band alignment in G0W0 (on r²SCAN's bands) gives the (111) surface of Sr4Sm4Ga3AlO16 (P4mm) (remark: about 0.7 eV more on a face of like energy; a learned potential puts a cut that couldn't be used 0.23 J/m² lower; 4f levels left out) a barrier for electrons from CdTe by G0W0 at the most stable face of 1.96 eV.